Computed values

pyrochlore yttrium zirconate by r2SCAN -> electron effective mass in the lightest direction 0.82 m0, heaviest principal electron mass 0.82 m0, splitting between the lowest and next conduction bands at the conduction band minimum 1.85 eV, minimum interband spacing to the next-higher band over near-edge electron states 1.73 eV, energy separation between the CBM and the opposite-spin conduction band edge 0.00 eV, smallest principal effective mass of holes 1.53 m0
rhombohedral Ca2Mg6SnP6 (R-3) by r2SCAN -> electron effective mass in the lightest direction 0.38 m0, heaviest principal electron mass 0.62 m0, splitting between the lowest and next conduction bands at the conduction band minimum 0.70 eV, minimum interband spacing to the next-higher band over near-edge electron states 0.43 eV, energy separation between the CBM and the opposite-spin conduction band edge 0.00 eV, smallest principal effective mass of holes 1.18 m0
trigonal Ni2SiO6 (P-31m) by r2SCAN -> electron effective mass in the lightest direction 0.53 m0, heaviest principal electron mass 0.60 m0, splitting between the lowest and next conduction bands at the conduction band minimum 0.70 eV, minimum interband spacing to the next-higher band over near-edge electron states 0.56 eV, energy separation between the CBM and the opposite-spin conduction band edge 0.00 eV, smallest principal effective mass of holes 1.88 m0
MnAlSi (P4/mmm) by r2SCAN+rVV10 -> electron effective mass in the lightest direction 0.93 m0, heaviest principal electron mass 1.64 m0, splitting between the lowest and next conduction bands at the conduction band minimum 1.64 eV, minimum interband spacing to the next-higher band over near-edge electron states 0.88 eV, energy separation between the CBM and the opposite-spin conduction band edge 0.00 eV, smallest principal effective mass of holes 1.00 m0
trigonal ZrSnSi2Se6 (P312) by r2SCAN+rVV10 -> electron effective mass in the lightest direction 2.12 m0, heaviest principal electron mass 3.75 m0, splitting between the lowest and next conduction bands at the conduction band minimum 0.49 eV, minimum interband spacing to the next-higher band over near-edge electron states 0.09 eV, energy separation between the CBM and the opposite-spin conduction band edge 0.00 eV, smallest principal effective mass of holes 0.64 m0
trigonal PtZr2Se6 (P-31m) by r2SCAN+rVV10 -> electron effective mass in the lightest direction 0.79 m0, heaviest principal electron mass 3.60 m0, splitting between the lowest and next conduction bands at the conduction band minimum 0.00 eV, minimum interband spacing to the next-higher band over near-edge electron states 0.00 eV, energy separation between the CBM and the opposite-spin conduction band edge 0.00 eV, smallest principal effective mass of holes 0.48 m0
CuSi2P3 (P31) by r2SCAN+rVV10 -> electron effective mass in the lightest direction 0.26 m0, heaviest principal electron mass 0.51 m0, splitting between the lowest and next conduction bands at the conduction band minimum 0.67 eV, minimum interband spacing to the next-higher band over near-edge electron states 0.01 eV, energy separation between the CBM and the opposite-spin conduction band edge 0.00 eV, smallest principal effective mass of holes 0.18 m0
monoclinic diarsenic triselenide by r2SCAN+rVV10 -> electron effective mass in the lightest direction 0.54 m0, heaviest principal electron mass 1.67 m0, splitting between the lowest and next conduction bands at the conduction band minimum 0.44 eV, minimum interband spacing to the next-higher band over near-edge electron states 0.00 eV, energy separation between the CBM and the opposite-spin conduction band edge 0.00 eV, smallest principal effective mass of holes 0.35 m0 [measured: As2Se3 (phase not stated): electron mass = 0.36 m_e]
orthorhombic AcCrS3 (Pnma) by a calculation of effective masses (r2SCAN on HSE06's structure, without spin-orbit coupling) -> electron effective mass in the lightest direction 0.56 m0, heaviest principal electron mass 1.82 m0, m*_DOS,e 0.94 m0, splitting between the lowest and next conduction bands at the conduction band minimum 0.26 eV, minimum interband spacing to the next-higher band over near-edge electron states 0.06 eV, energy separation between the CBM and the opposite-spin conduction band edge 0.00 eV
cubic potassium metatantalate by r2SCAN -> electron effective mass in the lightest direction 0.46 m0, heaviest principal electron mass 0.46 m0, splitting between the lowest and next conduction bands at the conduction band minimum 0.00 eV, minimum interband spacing to the next-higher band over near-edge electron states 0.00 eV, energy separation between the CBM and the opposite-spin conduction band edge 0.00 eV, smallest principal effective mass of holes 2.02 m0 [measured: electron mass = 0.8 m_e (perovskite, density-of-states, Seebeck coefficient)]
orthorhombic PbSn3O8 (Immm) by r2SCAN+rVV10 -> electron effective mass in the lightest direction 0.17 m0, heaviest principal electron mass 0.20 m0, splitting between the lowest and next conduction bands at the conduction band minimum 3.30 eV, minimum interband spacing to the next-higher band over near-edge electron states 3.22 eV, energy separation between the CBM and the opposite-spin conduction band edge 0.00 eV, smallest principal effective mass of holes 1.49 m0